First-principles data

Formula  Case  Method  Remark  Result
(0001) surface of β-Si3N4 with 6.0 NH2 nm⁻² and 6.0 NH nm⁻²  etch step (*N)2(*NH)SiF + HCl(g) → (*N)2SiClF···*NH2 (HCl adding across the Si-N back bond (to *NH)), lateral cell area of 1.50 nm²  r2SCAN+rVV10  a proton is already shared or passed in the adsorbed state  ΔZPE_ads (before reaction) 0.15 eV
hydroxylated monoclinic HfO2(-111), with 2.3 terminal OH and 2.3 bridging OH per nm²  reaction O-H* + VOCl3 → O-VOCl2* + HCl (first ligand exchange), 1.31 nm² cell  r2SCAN+rVV10  -  zero-point vibrational energy (ZPVE) correction to the adsorption energy of the reactant before it reacts 0.03 eV; ZPE(separated products) − ZPE(separated reactants) -0.11 eV
bare InP(110) surface  reaction Ti(NMe2)4 → Ti(NMe2)3* + NMe2* (dissociative adsorption), 1.47 nm² slab cell  r2SCAN+rVV10  -  zero-point vibrational energy (ZPVE) correction to the adsorption energy of the reactant before it reacts 0.03 eV; ΔE_ZPE of the product state, referenced to the separated reactants 0.01 eV
Ru(10-10) at zero adsorbate coverage  etch step O2(g) → 2 O (each on 2 Ru) (O2 breaking its O-O bond), lateral cell area of 0.92 nm²  r2SCAN+rVV10  r2SCAN+rVV10's magnetism here may be an artefact  ΔZPE_ads (before reaction) 0.03 eV; zero-point contribution to the reaction energy, referenced to the separated reactants and taken to the product 0.04 eV
chlorinated α-Al2O3(0001) (terminal Cl: 5.1 nm⁻², bridging OH: 5.1 nm⁻²)  etch step *AlCl + HF(g) → *AlCl-F + H (on 1 O) (HF splitting its H-F bond), periodic slab with a lateral area of 1.37 nm²  r2SCAN+rVV10  -  zero-point vibrational energy (ZPVE) correction to the pre-reaction adsorption energy 0.06 eV; vibrational zero-point correction to the product energy with respect to the infinitely separated reactants 0.12 eV
Si(111) surface with each topmost Si atom bonded to one H atom  etch step (*Si)2SiI2 + I2(g) → (*Si)SiI3 + *SiI (I2 breaking the Si-Si back bond; once the site has reacted with 1 HI), periodic slab with a lateral area of 1.15 nm²  r2SCAN+rVV10  -  zero-point vibrational energy (ZPVE) correction to the pre-reaction adsorption energy 0.01 eV
fluorinated m-ZrO2(-111), F areal density 18.0 × 10¹⁴ cm⁻²  ligand transfer F* + AlCl(CH3)2 → CH3* + AlFCl(CH3), which hands CH3 to a top Zr atom (originally bonded to 5 F and 3 O; already with 1 CH3 in place of as many F), lateral cell area of 1.33 nm²  r2SCAN+rVV10  the starting surface has a lower form; the surface is metastable, as it has a lower form  ΔZPE_ads (before reaction) 0.06 eV; ZPVE correction to ΔE_rxn (separated products relative to separated reactants) 0.04 eV